Computed values

Q: What does r2SCAN meta-GGA give for BaZnTe2O7 (Ama2) (remark: signs depend on the cell's orientation)?
A: The lattice-mediated part of the Pockels coefficient r23 is 0.93 pm/V, the lattice-mediated part of the Pockels coefficient r13 is 0.84 pm/V, the lattice-mediated part of the Pockels coefficient r51 is 0.14 pm/V, the lattice-mediated part of the Pockels coefficient r42 is 0.21 pm/V and the lattice-mediated part of the Pockels coefficient r33 is 1.54 pm/V.

Q: What does r2SCAN and r2SCAN+rVV10 give for AgBi2SbS6 (R3) (remark: signs depend on the cell's orientation)?
A: The lattice-mediated part of the Pockels coefficient r33 is 3.85 pm/V, the lattice-mediated part of the Pockels coefficient r22 is 4.31 pm/V, the lattice-mediated part of the Pockels coefficient r13 is 5.33 pm/V, the lattice-mediated part of the Pockels coefficient r11 is -2.11 pm/V, the lattice-mediated part of the Pockels coefficient r51 is 3.83 pm/V and the lattice-mediated part of the Pockels coefficient r41 is -1.37 pm/V.

Task: estimate the r2SCAN and r2SCAN+rVV10 result for ZnInGaTeSe3 (P1) (remark: signs depend on the cell's orientation).
Answer: lattice-mediated part of the Pockels coefficient r52 0.71 pm/V, lattice-mediated part of the Pockels coefficient r41 0.69 pm/V, lattice-mediated part of the Pockels coefficient r63 0.25 pm/V, lattice-mediated part of the Pockels coefficient r22 0.39 pm/V, lattice-mediated part of the Pockels coefficient r43 0.46 pm/V and lattice-mediated part of the Pockels coefficient r23 -0.18 pm/V

Task: estimate the r2SCAN and r2SCAN+rVV10 result for Mg3CdSe4 (P-43m) (remark: signs depend on the cell's orientation).
Answer: lattice-mediated part of the Pockels coefficient r41 0.00 pm/V

Q: What does r2SCAN meta-GGA give for KBi2CuS4 (Cmc21) (remark: signs depend on the cell's orientation)?
A: The lattice-mediated part of the Pockels coefficient r33 is 33.6 pm/V, the lattice-mediated part of the Pockels coefficient r23 is 7.39 pm/V, the lattice-mediated part of the Pockels coefficient r51 is 5.35 pm/V, the lattice-mediated part of the Pockels coefficient r42 is 1.57 pm/V and the lattice-mediated part of the Pockels coefficient r13 is -1.14 pm/V.

Task: estimate the r2SCAN and r2SCAN+rVV10 result for BaCaMgSbP (Cmc21) (remark: signs depend on the cell's orientation).
Answer: lattice-mediated part of the Pockels coefficient r33 2.60 pm/V, lattice-mediated part of the Pockels coefficient r13 -1.08 pm/V, lattice-mediated part of the Pockels coefficient r42 -0.84 pm/V, lattice-mediated part of the Pockels coefficient r23 0.95 pm/V and lattice-mediated part of the Pockels coefficient r51 -0.33 pm/V

Task: estimate the r2SCAN and r2SCAN+rVV10 result for BaCuPS4 (I-4) (remark: signs depend on the cell's orientation).
Answer: lattice-mediated part of the Pockels coefficient r51 6.31 pm/V, lattice-mediated part of the Pockels coefficient r41 6.25 pm/V, lattice-mediated part of the Pockels coefficient r13 1.35 pm/V and lattice-mediated part of the Pockels coefficient r63 0.37 pm/V

Task: estimate the r2SCAN and r2SCAN+rVV10 result for ZnIn2Te2S2 (P1) (remark: signs depend on the cell's orientation).
Answer: lattice-mediated part of the Pockels coefficient r63 -0.97 pm/V, lattice-mediated part of the Pockels coefficient r52 -0.52 pm/V, lattice-mediated part of the Pockels coefficient r41 -0.68 pm/V, lattice-mediated part of the Pockels coefficient r43 0.66 pm/V, lattice-mediated part of the Pockels coefficient r32 0.43 pm/V and lattice-mediated part of the Pockels coefficient r33 0.53 pm/V